DFT results

crystal, space group, system, functional, remark, result
Pd5AgAu2, Cmmm, -, r2SCAN+rVV10, -, volume 15.6 Å³ per atom
rhombohedral NdAlH₆ (11-20), R-3m, thickness t = 15.7 Å, v2-sregTM, doubtful, net magnetic moment 0.38 μB per atom
4Hb-TaS₂, -, "Gd-on-Ta substitution (GdTa) (site 2 of 2), 25% Gd-doped", DFT-LDA, -, density of states within about 0.4 eV of the Fermi level 0.653 states/eV per atom; spin polarisation near the Fermi level -1.25 %; net spin moment of the cell 6.99 μB; largest spin moment on one atom 7.167 μB
monoclinic ordered Mo₀.₅W₀.₅Ni₄, P2/m, -, DFT (PBEsol), -, calculated band gap 0.00 eV
tetragonal ZrTiAs (100), I4/mmm, thickness t = 3.7 Å, r2SCAN+SOC, -, work function 3.68 eV
tetragonal Hf₂ZrCo₃, P4/mmm, -, hybrid DFT (HSE06), doubtful: it includes the strain energy of another functional's geometry, formation energy -0.49 eV per atom
HfCoNi4, F-43m, "neutral Ni vacancy, 24-atom cell", DFT (PBEsol), -, mean outward shift of the defect site's first shell of neighbours -0.072 Å; largest shift of a host atom 0.087 Å
monoclinic Fe₄Pt₂Pd₂Ni (100), C2/m, thickness t = 5.4 Å, EAM (force field), -, surface energy 2.16 J/m²
MnFeAlB2, C2/m, -, DFT (r2SCAN), -, formation energy -0.32 eV per atom
tetragonal Ti₈CoRu₁₁Ir₄Al₈, I4mm, -, r2SCAN+SOC, -, density of states within about 0.4 eV of the Fermi level 0.261 states/eV per atom
rhombohedral Mg₃ZrCu₄, R-3m, -, EAM (force field), -, bulk modulus 86 GPa
trigonal S, P3₂, "substitutional Pt dopant (PtS) (site 1 of 2), substituted fraction x = 1/27", HSE06+D3(BJ), -, substitution energy 0.99 eV